DFT results

At the PBE0-D3(BJ)//ωB97X-D3(BJ) level, the gas-phase dissociative ionization e⁻ + TeMe(NiPr2) → Te(NiPr2) + CH3⁺ + 2 e⁻ (remark: not checked against measurements) shows a thermochemical threshold at 0 K of 11.99 eV.
According to LAK on r²SCAN geometries, an In atom (bonded to 6 O at 2.07 to 2.49 Å) in amorphous 4:1:1 indium-gallium-zinc oxide (no defects, quench #7) (remark: such values missed their lab check, which had only other elements; a learned potential made the glass) has a quadrupole coupling constant C_Q of ¹¹⁵In of 214 MHz.